{"compound": "CdZn4S5", "space_group": "Imm2", "system": "(100) surface, 7.7 Å film", "method": "DFT (PBEsol)", "surface energy [J/m2]": 0.5}